First-principles data

Ir (Fm-3m, #225), bound vacancy–carbon pair, nearest neighbors of C: 5 Ir; PBEsol on rescaled r²SCAN geometries (remark: not checked against measurements); interstitial C–vacancy binding energy without zero-point correction (positive = attractive): 1.14 eV; zero-point-corrected vacancy binding energy E_bind of interstitial C (ZPE from r2SCAN, positive when binding is favorable): 1.14 eV
amorphous In-Ga-Zn-O (In:Ga:Zn = 2:2:1), O atom (bonded to 2 In, 1 Ga and 1 Zn; 3.96 Å from the defect) at interstitial H (charge +1; as a hydroxyl; nearest metals Ga at 2.3 Å, Zn at 2.6 Å, Ga at 2.9 Å, In at 3.1 Å and Ga at 3.2 Å); r2SCAN (remark: such values missed their lab check; a learned potential made the glass; includes a lasting rearrangement of the glass); ¹⁷O C_Q: 2.51 MHz; quadrupolar asymmetry: 0.63
Cu (Fm-3m, #225), foreign Al atom on the (100) crystal face, (9 -1 1) vicinal without reconstruction, 11.4 Å wide terraces separated by steps running along [011], Al–Al spacing 7.6 Å parallel to the steps, with respect to Al replacing an outermost-layer Cu atom midway between steps; r²SCAN+rVV10 on rescaled PBEsol geometries (remark: not checked against measurements); substitutional site energy at a step-edge Cu position: 0.03 eV; substitutional site energy at a surface-layer Cu position at the step bottom: -0.02 eV; site energy as a step-attached adatom (extra Cu atom referenced to the bulk): 0.38 eV; terrace adatom site energy E_site (bulk reference for the extra host Cu atom): 0.90 eV
vitreous Si4O5N2, reaction Si-N + NH3 → Si-NH2 + H-N of one molecule with one Si-N bond, attack at the Si of one SiN4 unit, 1.71 Å bond taken as typical, leaving N shared by 3 Si at 113° and 129° to this bond; r²SCAN+rVV10 (remark: this method missed its lab check on reaction energies; a learned potential made the glass; other bonds change too; the attacked bond doesn't fully break); Δ_rG at 25 °C and gas partial pressures of 1 bar each: 2.72 eV; Δ_rG at 400 °C and gas partial pressures of 1 bar each: 3.41 eV; Δ_rG at 900 °C and gas partial pressures of 1 bar each: 4.30 eV
the gas-phase reaction NbI5 + H2O → NbI4(OH) + HI; PBE0-D3(BJ) (remark: not checked against measurements; the barrier from the reactants' complex may be much higher); ΔH‡ (298 K), one step, relative to separated reactants: 24.1 kJ mol⁻¹; entropy of activation at 298 K and 1 bar (elementary step, from separated reactants): -145 J/(mol K)
amorphous In-Ga-Zn-O (In:Ga:Zn = 1:1:2), Ga atom (neighbours O at 1.84, 1.87 and 1.88 Å; H at 1.56 Å; nearest metal Zn at 2.94 Å; 1.56 Å from the defect) at interstitial H (charge -1; as H on metal; nearest metals Ga at 1.6 Å, Ga at 2.4 Å, In at 2.4 Å, Zn at 2.5 Å and Zn at 3.2 Å); r2SCAN (remark: such values missed their lab check; a learned potential made the glass; usually not the lowest form at this charge); nuclear quadrupole coupling constant C_Q of ⁷¹Ga: -19.6 MHz; quadrupolar asymmetry: 0.52
H2O(a) + I(a) → HI(a) + OH(a) on NbSi2(10-12) (Si-terminated); rev-vdW-DF2 (remark: this method missed its lab check); activation energy E_a (reference: reactants adsorbed separately): 0.72 eV
Si2 adsorbed on Si-terminated PtSi(011) (axes b < a < c); r²SCAN+rVV10//rev-vdW-DF2 (remark: the same calculation in rev-vdW-DF2 missed its lab check); energy of formation from SiH4(g) and H2(g): -0.03 eV